First-principles data

Compound & Symmetry & Functional & Remark & Result & observed \\
\hline
orthorhombic MoCo$_5$RhGa & Pmmm & r2SCAN meta-GGA & doubtful & crystal density 9.825 g cm⁻³; average distance from each atom to its closest neighbor 2.493 Å; lattice parameter a 3.618 Å; lattice parameter b 5.079 Å; c 5.180 Å; average nearest-neighbor distance around Rh (CN = 12) 2.598 Å & - \\
tetragonal Cu$_2$Te & P4$_3$2$_1$2 & DFT (PBEsol) & - & crystal density 7.694 g cm⁻³; average distance from each atom to its closest neighbor 2.523 Å; lattice parameter a 4.517 Å; c 10.78 Å; average distance from the Te site to its 6 nearest neighbors 2.567 Å & Cu2Te (hexagonal, P6/mmm): density 7.34 g/cm³ \\
AlGaNP & P1 & r2SCAN+D3(BJ) & - & crystal density 3.901 g cm⁻³; average distance from each atom to its closest neighbor 2.044 Å; lattice parameter a 6.002 Å; lattice parameter b 6.004 Å; c 6.127 Å; average Al nearest-neighbor distance 1.977 Å & - \\
hexagonal Sr$_2$ZnAgP$_2$ & P$\bar{6}$m2 & r2SCAN meta-GGA & - & crystal density 4.923 g cm⁻³; average distance from each atom to its closest neighbor 2.719 Å; lattice parameter a 4.256 Å; c 8.827 Å; average distance from the Zn site to its 3 nearest neighbors 2.457 Å & - \\
tetragonal YZnIn$_5$ & P4/mmm & r2SCAN meta-GGA & - & crystal density 7.117 g cm⁻³; average distance from each atom to its closest neighbor 2.953 Å; lattice parameter a 4.702 Å; c 7.687 Å; average distance from the Zn site to its 8 nearest neighbors 2.825 Å & - \\
LiCd2GaS4 & I-42m & r2SCAN meta-GGA & - & crystal density 3.928 g cm⁻³; average distance from each atom to its closest neighbor 2.372 Å; lattice parameter a 5.748 Å; c 11.00 Å; average distance from the Cd site to its 4 nearest neighbors 2.535 Å & - \\
tetragonal TiZr$_2$Zn$_3$ & P4/mmm & r2SCAN meta-GGA & - & crystal density 6.830 g cm⁻³; average distance from each atom to its closest neighbor 2.787 Å; lattice parameter a 3.245 Å; c 9.846 Å; average distance from the Ti site to its 8 nearest neighbors 2.711 Å & - \\
GeSn4C & Cm & r2SCAN meta-GGA & - & crystal density 6.016 g cm⁻³; average distance from each atom to its closest neighbor 2.306 Å; lattice parameter a 13.77 Å; lattice parameter b 4.132 Å; c 5.988 Å; angle β between the conventional lattice vectors a and c 115.0 deg & - \\
triclinic Cu$_2$ZnGeTeSe$_3$ & P1 & r2SCAN meta-GGA & - & crystal density 5.664 g cm⁻³; average distance from each atom to its closest neighbor 2.430 Å; lattice parameter a 5.706 Å; lattice parameter b 5.711 Å; c 6.933 Å; average nearest-neighbor distance around Te (CN = 4) 2.576 Å & - \\
orthorhombic SrPbTi$_2$O$_6$ & Pmm2 & r2SCAN meta-GGA & - & crystal density 6.532 g cm⁻³; average distance from each atom to its closest neighbor 2.018 Å; lattice parameter a 3.895 Å; lattice parameter b 7.807 Å; average distance from the Sr site to its 8 nearest neighbors 2.684 Å & - \\
tetragonal Be$_2$CuInS$_4$ & I$\bar{4}$2m & r2SCAN meta-GGA & - & crystal density 3.826 g cm⁻³; average distance from each atom to its closest neighbor 2.206 Å; lattice parameter a 5.143 Å; c 10.65 Å; average distance from the In site to its 4 nearest neighbors 2.451 Å & - \\
monoclinic MgSnZn$_2$Te$_4$ & C2/m & r2SCAN meta-GGA & - & crystal density 6.208 g cm⁻³; average distance from each atom to its closest neighbor 2.935 Å; lattice parameter a 13.96 Å; lattice parameter b 4.195 Å; c 7.273 Å; angle β between the conventional lattice vectors a and c 100.1 deg & - \\
Al2Zr2O7 & Fd-3m & HSE06 hybrid DFT & - & crystal density 4.792 g cm⁻³; average distance from each atom to its closest neighbor 2.077 Å; lattice parameter a 9.885 Å; average distance from the Al site to its 8 nearest neighbors 2.211 Å & - \\
orthorhombic Sr$_2$SnO$_4$ & Pbam & r2SCAN meta-GGA & - & crystal density 5.734 g cm⁻³; average distance from each atom to its closest neighbor 2.202 Å; lattice parameter a 6.089 Å; lattice parameter b 10.10 Å; c 3.372 Å; average nearest-neighbor distance around Sr (CN = 7) 2.575 Å & - \\
orthorhombic W$_4$C$_3$ & Cmmm & r2SCAN meta-GGA & - & crystal density 16.29 g cm⁻³; average distance from each atom to its closest neighbor 2.154 Å; lattice parameter a 6.054 Å; lattice parameter b 8.640 Å; c 3.007 Å; average distance from the W site to the atoms in its nearest-neighbour shell 2.181 Å & - \\
Ag2CdSiS4 & I-42m & r2SCAN meta-GGA & - & crystal density 4.513 g cm⁻³; average distance from each atom to its closest neighbor 2.295 Å; lattice parameter a 5.550 Å; c 11.57 Å; average distance from the Cd site to its 4 nearest neighbors 2.568 Å & - \\
hexagonal HfZrCTe & P$\bar{6}$m2 & r2SCAN meta-GGA & - & crystal density 9.493 g cm⁻³; average distance from each atom to its closest neighbor 2.496 Å; lattice parameter a 3.541 Å; c 13.18 Å; average distance from the Te site to its 6 nearest neighbors 2.956 Å & - \\
monoclinic ordered Al$_2$As$_{0.5}$Sb$_{0.5}$Bi & P2/m & r2SCAN meta-GGA & - & crystal density 6.403 g cm⁻³; average distance from each atom to its closest neighbor 2.777 Å; lattice parameter a 6.876 Å; lattice parameter b 3.947 Å; c 7.274 Å; angle β between the conventional lattice vectors a and c 108.3 deg & - \\
CsScGeBr3Cl3 & P1 & r2SCAN meta-GGA & - & crystal density 3.028 g cm⁻³; average distance from each atom to its closest neighbor 2.671 Å; lattice parameter a 6.889 Å; lattice parameter b 6.900 Å; c 7.923 Å; average distance from the Cs site to its 6 nearest neighbors 3.570 Å & - \\
tetragonal YAlO$_2$S & P4mm & HSE06 hybrid DFT & - & crystal density 4.117 g cm⁻³; average distance from each atom to its closest neighbor 2.047 Å; lattice parameter a 3.643 Å; c 5.467 Å; average distance from the Y site to its 4 nearest neighbors 2.263 Å & - \\
RbScC2S2O4 & P-1 & r2SCAN meta-GGA & - & crystal density 2.562 g cm⁻³; average distance from each atom to its closest neighbor 1.618 Å; lattice parameter a 5.014 Å; lattice parameter b 5.423 Å; c 7.858 Å; average O nearest-neighbor distance 1.268 Å & - \\
hexagonal KLaS$_2$ & P6$_3$/mmc & r2SCAN meta-GGA & - & crystal density 3.432 g cm⁻³; average distance from each atom to its closest neighbor 3.004 Å; lattice parameter a 4.278 Å; c 14.79 Å; average distance from the S site to its 3 nearest neighbors 2.913 Å & - \\
trigonal ordered Na$_{0.5}$K$_{0.5}$TaS$_2$ & P$\bar{3}$m1 & r2SCAN meta-GGA & - & crystal density 6.110 g cm⁻³; average distance from each atom to its closest neighbor 2.612 Å; lattice parameter a 3.414 Å; c 14.87 Å; average distance from the K site to its 6 nearest neighbors 3.078 Å & - \\
orthorhombic ordered Al$_{0.25}$In$_{0.25}$Ga$_{0.5}$OF & Amm2 & DFT (PBEsol) & - & crystal density 4.812 g cm⁻³; average distance from each atom to its closest neighbor 1.889 Å; lattice parameter a 3.877 Å; lattice parameter b 6.765 Å; c 11.08 Å; average nearest-neighbor distance around Ga (CN = 5) 1.909 Å & - \\